First-principles data

Formula, Case, Method, Remark, Result, measured
orthorhombic Si2N2O(100)/hexagonal InGaO3(0001) heterointerface, -, r²SCAN+rVV10 with HSE06 band edges, -, valence band offset E_v(Si2N2O) − E_v(InGaO3) 1.42 eV; conduction band offset E_c(Si2N2O) − E_c(InGaO3) 4.77 eV, -
TiSi/3C-SiC(100) Schottky junction, -, r2SCAN, -, interfacial energy 2.41 J m⁻², -
cubic KI(100)/cubic RbGeI3(110), -, r²SCAN+rVV10, -, W_sep 0.15 J m⁻²; shortest distance across the interface 3.34 Å; potential step due to the interface dipole -0.36 eV, -
HfNi2Ga/AlN(0001) Schottky junction, -, r²SCAN with HSE06 band edges, this method failed its lab check, φ_Bn 2.50 eV; φ_Bp 3.11 eV, -
crystalline AgRh deposited on a-HfO2, -, r2SCAN, a learned potential made the glass; this method failed its lab check, metal gate effective work function 4.855 eV, -
Zn0.6875Cd0.3125S/GaAs0.9375P0.0625 on MgS(110), -, HSE06 + SOC, -, valence band offset E_v(Zn0.6875Cd0.3125S) − E_v(GaAs0.9375P0.0625) -1.450 eV; theoretical E_g(Zn0.6875Cd0.3125S) 2.581 eV; theoretical E_g(GaAs0.9375P0.0625) 1.359 eV, -
β-Al0.25In0.25Ga1.5O3/β-Al0.75In0.5Ga0.75O3 heterojunction on a (−201) β-Al0.25In0.25Ga1.5O3 substrate, -, a dielectric-dependent hybrid + SOC, -, conduction band offset E_c(β-Al0.75In0.5Ga0.75O3) − E_c(β-Al0.25In0.25Ga1.5O3) 0.154 eV; theoretical E_g(β-Al0.25In0.25Ga1.5O3) 4.949 eV; theoretical E_g(β-Al0.75In0.5Ga0.75O3) 4.972 eV, -
cubic NbN(100)/cubic Ra(110), -, r²SCAN+rVV10, -, W_sep 0.99 J m⁻²; shortest distance across the interface 2.87 Å; Φ(NbN) − Φ(Ra) 0.82 eV, -
trigonal La2O3(0001)/cubic Si(111) heterointerface, -, r²SCAN+rVV10 with HSE06 band edges, -, valence band offset E_v(La2O3) − E_v(Si) -3.38 eV; conduction band offset E_c(La2O3) − E_c(Si) 0.78 eV, "the interface of Si with La2O3: valence band offset = 3 eV (in size, film, XPS), conduction band offset = 2.3 eV (La2O3's edge is the higher, film, XPS)"
Sc3RuC4/InGaP2(001) Schottky junction, -, r²SCAN with HSE06 band edges, this method failed its lab check, φ_Bn 0.60 eV; φ_Bp 1.14 eV, -
In0.3125Ga0.6875P/Zn0.875Mg0.125Se on In0.3125Ga0.6875P(110), -, HSE06 + SOC, this method failed a lab check: barrier for electrons, conduction band offset E_c(Zn0.875Mg0.125Se) − E_c(In0.3125Ga0.6875P) -0.206 eV, -
Pnma Pd3B(001) on P-4m2 CdZnTe2(100) [zincblende (110)], -, r²SCAN+rVV10, this method failed a lab check: work of separation, W_sep 1.38 J m⁻², -
trigonal HfS2(0001)/tetragonal InGaSb2(112) [zincblende (110)] heterointerface, -, r²SCAN+rVV10 with HSE06 band edges, -, valence band offset E_v(HfS2) − E_v(InGaSb2) -1.77 eV; conduction band offset E_c(HfS2) − E_c(InGaSb2) -0.04 eV, -
Sn in place of Ga or In at the interface of In0.5Ga0.5As on InP(001), 1.43×10¹⁴ per cm², r2SCAN, -, energy change on moving the impurity from the main interface site to the In site in the bulk of In0.5Ga0.5As -0.03 eV; energy change on moving the impurity from the main interface site to the Ga site in the bulk of In0.5Ga0.5As -0.04 eV, -
"crystalline NbTiN2 deposited on a-Al2O3, with 7 interfacial O atoms per nm²", -, r2SCAN, a learned potential made the glass; this method failed its lab check, metal gate effective work function 5.544 eV, -
Pm-3m CoAl(100) on Pmn21 Cu2HgSiS4(010), -, r²SCAN+rVV10, this method failed a lab check: work of separation, W_sep 2.84 J m⁻², -
hexagonal MoN(10-11)/orthorhombic ZnAs(001), -, r²SCAN+rVV10, this method failed a lab check: work of separation, W_sep 1.96 J m⁻², -
hexagonal Nd(0001)/cubic ScPd3(111), -, r²SCAN+rVV10, -, W_sep 3.20 J m⁻²; shortest distance across the interface 2.70 Å; Φ(Nd) − Φ(ScPd3) -1.14 eV, -
Nb3Sb on amorphous ZrO2, -, r2SCAN, a learned potential made the glass; this method failed a lab check: effective work function on HfO₂, metal gate effective work function 4.031 eV, -
CaSi/CdS(0001) Schottky junction, -, r²SCAN with HSE06 band edges, this method failed a lab check: a barrier's change between two contacts on one III–V crystal; this method failed a lab check: a barrier's change between two nitrides or other such compounds on Si or Ge, φ_Bn -0.20 eV; φ_Bp 2.37 eV, -
Fm-3m LaH2(111) on P63/mmc TlInS2(0001), -, r²SCAN+rVV10, this method failed a lab check: work of separation, W_sep 0.52 J m⁻², -
monoclinic MoO2(10-1)/cubic BN(110), -, r²SCAN+rVV10, this method failed a lab check: work of separation, W_sep 0.57 J m⁻², -
Ti2Pd3/InAlAs2(110) Schottky junction, -, r2SCAN, -, interfacial energy 0.60 J m⁻², -
cubic Au(111)/orthorhombic YF3(010), -, r²SCAN+rVV10, this method failed a lab check: work of separation, W_sep 0.38 J m⁻², -